Compound & System & Theory & Length of the newly formed Al–O bond in the product [Å] \\
\hline
α-cristobalite SiO2(101) with 4.9 single silanols per nm² & reaction Si-O-H* + AlMe3 → Si-O-AlMe2* + CH4 (next cycle's ligand exchange; following O-H* + SiCl4 → O-SiCl3* + HCl and then O-SiCl3* + H2O → O-SiCl2(OH)* + HCl and then O-SiCl2(OH)* + H2O → O-SiCl(OH)2* + HCl and then O-SiCl(OH)2* + H2O → O-Si(OH)3* + HCl; the grafted Si is bonded to one O of the surface), 1.63 nm² cell & r2SCAN+rVV10 & 1.77 \\